DFT results

Within GGA-PBE, Cr2Mn3Fe [No. 38] is found to have a heat of formation of 0.12 eV atom⁻¹. Fe5CoPtMn [No. 123] was studied in GGA-PBEsol (remark: doubtful), where its electronic DOS in a window of about ±0.2 eV centered on the Fermi energy equals 1.066 states/eV per atom, its spin polarization near the Fermi level equals -17.82 % and its maximum atom-resolved spin moment equals 2.544 μB.